Calculated properties

With DFT-LDA, we obtain for ordered K1.5Rb0.5AuSb (space group Pm, no. 6) a calculated band gap of 0.87 eV.

With HISS, we obtain for Nb5Ru (space group Cmmm, no. 65) a calculated band gap of 0.00 eV.

Calculations on titanium nitride bromide (TiNBr) (space group Pmmn, no. 59) (at the lattice parameters of HfNBr) with r²SCAN+D3(BJ) yield a calculated band gap of 0.77 eV.

With rVV10, we obtain for magnesium diiodide (MgI2) (space group R-3m, no. 166) a calculated band gap of 2.94 eV.

With HSE06 hybrid DFT, we obtain for Hg4S2SeTe (space group I-4) a calculated band gap of 0.00 eV.

With HSE06 hybrid DFT, we obtain for In7As2Sb5 (space group R3m, no. 160) (uniaxially strained by -0.75% along [11-20]) a calculated band gap of 0.00 eV.

Calculations on Ag2SeI4 (space group I4/m, no. 87) with r²SCANh yield a calculated band gap of 2.28 eV.

With DFT (PBEsol), we obtain for WPd2 (space group Immm, no. 71) (at the lattice parameters of NbPd2) a calculated band gap of 0.00 eV.